First-principles data

With PBE, we obtain for TiAlAs in #43 (+2.4% biaxial strain in the (001) plane) a mean density of states in a window of roughly ±0.2 eV centred on EF of 0.378 states/eV per atom, an elastic strain energy of 15.76 meV/atom and a direction-averaged in-plane stress σip (positive for tension) of 6.649 GPa. Calculations on InBNSb in #160 with vdW-DF-C09 yield a mean density of states in a window of roughly ±0.2 eV centred on EF of 0.125 states/eV per atom.